We ran r2SCAN+rVV10 on the band of the bend of CH bonded to two C (mixed with the C-C stretch of CH bonded to two C; the highest in wavenumber of 8 such; one mode per cell) at the reacting site after the step O-H* + SiPh(OMe)3 → O-SiPh(OMe)2* + MeOH on α-cristobalite SiO₂(101) surface with 4.9 single silanol groups per nm² (cell area 1.6 nm²) (remark: such values missed their lab check in r2SCAN+rVV10; the product may have lower forms) and found that its harmonic frequency is 1458 1/cm.